RPBE run on diffusion of the pair of substitutional S and a vacancy on Si sites along the (101) twin boundary in C54 TiSi2, a shortest, c longest (remark: not checked against measurements) finished: migration barrier (along [010]) = 2.06 eV, migration barrier (along [-101]) = 2.02 eV, migration barrier in the easiest direction minus the bulk's = 1.14 eV, migration barrier in the easiest direction minus the bulk's, plus the segregation energy = -0.03 eV
hybrid DFT (HSE06) run on missing Si atom near the Al₂O₃/4H-SiC(0001) interface, 4.0 Å from the Al₂O₃/4H-SiC(0001̄) interface (C face, interface 2), on the SiC side, site bonded to 4 C (remark: one site in one model; one charge is only metastable; the defect moves or rebonds away from this site; includes a wider rearrangement of the stack; involves a charge that breaks a bond of the interface's own; not converged with the cell's size; a broken-symmetry spin state; this method missed its lab check) finished: transition level above valence band of 4H-SiC (-1/-2) = -0.24 eV, transition level below conduction band of 4H-SiC (-1/-2) = 3.38 eV, transition level above valence band of amorphous Al2O3 (-1/-2) = 2.29 eV, transition level below conduction band of amorphous Al2O3 (-1/-2) = 3.15 eV
LC-ωPBE-D3(BJ)/SMD//B3LYP-D4 run on the aqueous cleavage of the B-O bond of B(OH)F-OSi(OH)3 (a cluster model of borosilicate glass) by two HF, 3 further explicit waters, etchant at 1 mol/L, its parts already together, an alternative to the lowest path found, associative path (remark: this method missed its lab check) finished: Gibbs energy barrier at 25 °C (largest rise from the reactants or any minimum reached first) = 49.7 kJ/mol
DFT (r2SCAN) run on elemental ruthenium in P6₃/mmc, cleavage fracture on a (0001) plane decorated with W_Ru substitutional defects, 1 W per 4 primitive in-plane unit cells (planar density 3.95 × 10¹⁴ cm⁻²), electrically neutral cell, cleaved between layers initially 2.13 Å apart, W on the relaxed fracture surface finished: Bader charge of W = 0.75 e, shortest W-Ru distance = 2.575 Å, height of W above the outermost host atom = -0.03 Å
HSE06 (partly with r2SCAN force constants) + T-matrix and Boltzmann transport run on beta-Si3N4 in P63/m, interstitial Na, charge +1, no free-carrier scattering, averaged over directions (remark: the same calculation in r2SCAN missed its lab check on dopants that give free carriers; the defect's scattering is probably a little low; this method makes the pure crystal's conductivity far too high; a defect's relative effect may be much too large; rough, as an atom is too loosely held to be harmonic) finished: threshold defect concentration (lowering the lattice thermal conductivity at 300 K by 10%) = 2.5e+19 cm⁻³, threshold defect concentration (lowering the lattice thermal conductivity at 300 K by 50%) = 3.8e+20 cm⁻³
HSE06 on r2SCAN+rVV10 geometries run on Al₀.₇₅Sc₀.₂₅N (wurtzite), O content 6.25% of anion sites, compensating cation vacancies 2.08% of cation sites, (0001) film, -2% biaxial strain, Al₃₅Sc₁₂N₄₅O₃ SQS cell, homogeneous polarization switching via the h-BN-like structure (remark: not checked against measurements) finished: switching barrier = 425.9 meV per formula unit
r2SCAN+rVV10 on rev-vdW-DF2 geometries run on bare GaN(10-10), ordered monolayer of the amine C10H6F17N (R-NH2 → RNH2*, R = 1H,1H,2H,2H-perfluorodecyl), 2.43 molecules per nm², 2 per cell (remark: this kind of calculation missed its lab check; such changes were mostly too negative; protons moved, so the layer isn't quite the equation's product) finished: change in work function on coating (the step in the vacuum level, with no band bending) = 0.16 eV
DD-r2SCAN run on beta-gallia, gallium vacancy defect neighboring a calcium substitutional on gallium (Vac_Ga–Ca_Ga), 4-fold O-coordinated Ga site (mean distance 1.84 Å) and 4-fold O-coordinated Ga site (mean distance 1.84 Å), total magnetic moment 3 μB for q = +3 and 4 μB for q = +2 (remark: it has rearranged away from the named sites; the same atoms are lower as another defect; the spin is unsure; one charge is never the lowest (negative U); from an extrapolated curve; such values missed their lab check) finished: relaxation energy (charge +3, from the geometry of charge +2) = 2.26 eV, relaxation energy (charge +2, from the geometry of charge +3) = 4.61 eV